{"compound": "o-hafnium(IV) oxide", "space_group": "Pca21, #29", "system": "complex formed by Hf-site Sr and a H interstitial, charge -3, C1 symmetry, local vibrational mode: the highest of 3", "method": "r2SCAN", "harmonic vibrational wavenumber [cm-1]": 1486, "harmonic vibrational frequency of the deuterated defect (H → D) [cm-1]": 1062}
{"compound": "gaseous In(vinyl)3", "system": "name: trivinylindium", "method": "binary-encounter-Bethe (BEB) theory on G0W0 levels//ωB97X-D3(BJ)", "remark": "not checked against measurements", "Maxwellian-averaged ionization rate coefficient at an electron temperature of 2 eV [m³/s]": 7e-16, "Maxwellian-averaged ionization rate coefficient at an electron temperature of 3 eV [m³/s]": 5.2e-15, "Maxwellian-averaged ionization rate coefficient at an electron temperature of 5 eV [m³/s]": 3.1e-14, "Maxwellian-averaged ionization rate coefficient at an electron temperature of 10 eV [m³/s]": 1.5e-13}
{"compound": "c-elemental silicon", "system": "complex formed by a substitutional Ge dopant and a substitutional S dopant, charge state +1, total spin 1/2, approximate point group C3v", "method": "HSE06", "N↑ − N↓ summed over all Ge atoms [electrons]": 0.36, "N↑ − N↓ summed over all S atoms [electrons]": 0.06, "N↑ − N↓ summed over all Si atoms [electrons]": 0.58}
{"compound": "rupture of the Zr–O linkage of Zr(OSiH3)2(OH)–OSiH3 (a molecular model of zirconium silicate) on reaction with HCl in water", "system": "with 3 extra waters treated explicitly, 1 mol L⁻¹ preassembled etchant, metal first coordinates the incoming group", "method": "B3LYP-D4/C-PCM", "remark": "this method missed its lab check; B3LYP-D4 and ωB97M-V disagree, so the saddle may be misplaced; the metal has fewer neighbors than in many solids, so may react far more easily than its film; the metal may hold too few waters; ωB97M-V's barriers on metals are below measured ones; forms with a further bridge, which can be much lower, were left out", "free energy difference at 25 °C between the two points that fix the ωB97M-V barrier (upper minus lower) [kJ mol⁻¹]": 85.2}